Computed values

Within PBEsol, tetragonal SrCa<sub>2</sub>PbO in P4/mmm (remark: doubtful: the cell and its end members may not have kept one structure) is found to have an E<sub>mix</sub> (ref. Sr<sub>3</sub>PbO and Ca<sub>3</sub>PbO, both Pm-3m) of 21.59 meV atom⁻¹.